Simulation summary

| formula | symmetry | case | method | remark | result |
|---|---|---|---|---|---|
| AlGa3P2As2 | P-1 | - | LDA | - | direction-averaged hole mass mh (harmonic mean) 0.195 m0 |
| Ag7Al | Fm-3m | - | BEEF-vdW | doubtful | density of states within about 0.4 eV of the Fermi energy 0.246 states/eV per atom |
| RuAl2 | Fddd | Fe substituting for Al, 1 in 32 | r2SCAN | - | energy of substitution 1.9 eV |
| dipotassium hexabromoosmate (K2OsBr6) | C2/m | (001) surface, 5.9 Å film | r2SCAN | - | conduction band minimum below the vacuum level 5.1 eV |